Calculated properties

WMo$_{3}$S$_{6}$Te$_{2}$ in P3m1, trigonal, under biaxial strain of +2.4% in the (0001) plane; hybrid DFT (HSE06); calculated smallest valence-to-conduction band gap at the same k-point 1.341 eV
BTe in R3m, rhombohedral; vdW-DF-cx; calculated E$_{g}$ 1.4 eV
Ga$_{4}$AlBN$_{6}$ in R3, rhombohedral; DFT (LDA); ΔE$_{f}$ -1.0 eV atom⁻¹
ScInCl$_{4}$Br$_{2}$ in C2, monoclinic; HSE06+D3; average volume per atom 29 Å3/atom
Y-Au-Mg compound YAu$_{2}$Mg$_{2}$ in I4/mmm, tetragonal; DFT (LDA); average volume per atom 20 Å3/atom
hcp iron in P6$_{3}$/mmc, hexagonal, (11$\bar{2}$0)-plane biaxial strain: +1.5%, cell clamped out of plane; hybrid DFT (HSE06); lowest q = 0 optical phonon frequency ν$_{opt}$ (minus sign if imaginary) 247.7 1/cm
Y$_{2}$ZrNiCu$_{2}$Al$_{3}$ in Amm2, orthorhombic; DFT-PBEsol; lowest q = 0 optical phonon frequency ν$_{opt}$ (minus sign if imaginary) 115.9 1/cm; EPC constant λ 0.569; mean free path of electrons at 300 K 2.991 nm
Ba$_{2}$CN$_{2}$I$_{2}$ in C2/m, monoclinic; DFT-PBEsol (remark: doubtful); conduction-band effective mass 0.88 mₑ
W-Ru-Al compound WRuAl$_{2}$ in I4/mmm, tetragonal, cell parameters taken from WRuNi$_{2}$; WC; calculated E$_{g}$ 0.0 eV
hexagonal WC in P-6m2, +2.4% uniaxial strain along [0001], other dimensions held; SevenNet-0 (machine-learned potential); lowest q = 0 optical phonon frequency ν$_{opt}$ (minus sign if imaginary) 359.3 1/cm
SnPbC$_{2}$Si$_{8}$ in P1, triclinic; AM05; calculated E$_{g}$ 0.0 eV
ScBiS3 in R3c, +1.6% uniaxial strain along [1-100], other dimensions held; PET-OMAD-S (machine-learned potential) (remark: without LO-TO splitting); top zone-centre optical mode 324 1/cm
Mo-Ni-Cu compound MoNiCu$_{2}$ in P4mm, tetragonal; HISS; lowest q = 0 optical phonon frequency ν$_{opt}$ (minus sign if imaginary) 128.8 1/cm
BaCaCu2Ga2 in P-3m1; DFT-PBEsol; average DOS within approximately ±0.2 eV of the Fermi level 0.821 states/eV per atom; unscreened plasma energy averaged over polarisation directions 4.124 eV; intraband plasma frequency ω$_{p}$ (E ∥ ab) 4.878 eV; ω$_{p}$ ∥ c 1.853 eV; orientationally averaged ρλ figure of merit 13.63 10⁻¹⁶ Ω m²; product of resistivity and electron mean free path in the ab plane 9.922 10⁻¹⁶ Ω m²
Hf2Mn3Ga in R-3m, +0.5% biaxial strain in the (0001) plane; DFT (LDA); average DOS within approximately ±0.2 eV of the Fermi level 1.025 states/eV per atom; E$_{strain}$ 0.730 meV/atom; average in-plane stress (tensile positive) 1.911 GPa
Nb-Cu-Au-Zn compound Nb$_{3}$Cu$_{2}$AuZn$_{6}$ in Cmmm, orthorhombic; BEEF-vdW; calculated E$_{g}$ 0.0 eV